r²SCAN+D4 predicts that TiSe5 in P21/m has a D_calc of 4.27 g/cc, an energy relative to competing phases of 29 meV per atom and a DOS at the Fermi level of 0.00 per eV per atom.

r²SCAN gives WRuB4 in P-6m2 a D_calc of 9.86 g/cc, an energy relative to competing phases of 43 meV per atom and a DOS at the Fermi level of 0.32 per eV per atom.

r²SCAN+U gives CaV2O4 in P21 a D_calc of 4.08 g/cc and an energy relative to competing phases of 26 meV per atom.

r²SCAN predicts that CsPt10As3 in Amm2 has a D_calc of 14.54 g/cc, a crystal binding energy relative to isolated atoms of 4.99 eV/atom and a DOS at the Fermi level of 0.47 per eV per atom.

r²SCAN predicts that Mg2InB2 in R-3m has a D_calc of 4.25 g/cc, an energy relative to competing phases of 33 meV per atom, a crystal binding energy relative to isolated atoms of 3.77 eV/atom and a DOS at the Fermi level of 0.23 per eV per atom.

r²SCAN predicts that RbIrTaO6 in P4122 has a D_calc of 6.72 g/cc, an energy relative to competing phases of 18 meV per atom and a crystal binding energy relative to isolated atoms of 5.55 eV/atom.

r²SCAN+rVV10 predicts that AgInSi2Sb4 in I-42m has a D_calc of 5.36 g/cc, a crystal binding energy relative to isolated atoms of 3.18 eV/atom and a DOS at the Fermi level of 0.11 per eV per atom.

r²SCAN+U predicts that cesium manganate in Pnma has a D_calc of 4.32 g/cc and an energy relative to competing phases of -48 meV per atom.